1. Si3N4 on Si(111), model's only N atom bonded to three Si and one H in the amorphous Si3N4 in a stack: PBEsol on HSE06 geometries (remark: atoms' shifts narrowly missed their lab check; one small model of the interface) initial-state ΔEB(N 1s) relative to the mean EB inside amorphous Si3N4 1.81 eV
2. Al2O3 on (0001) Al0.25Ga0.75N, model's only N atom bonded to three Al and one H in the Al0.25Ga0.75N in a stack: PBEsol on HSE06 geometries (remark: atoms' shifts narrowly missed their lab check; one small model of the interface; the glass has partly ordered) initial-state N 1s binding-energy shift (relative to the mean line inside the Al0.25Ga0.75N) -0.24 eV
3. Si3N4 on the polar faces of Al0.25Ga0.75N, model's only N atom bonded to four Si in the amorphous Si3N4 in a stack: PBEsol on HSE06 geometries (remark: atoms' shifts narrowly missed their lab check; one small model of the interface; includes this model's interface dipole) initial-state N 1s binding-energy shift (relative to the mean line inside the Al0.25Ga0.75N) -0.42 eV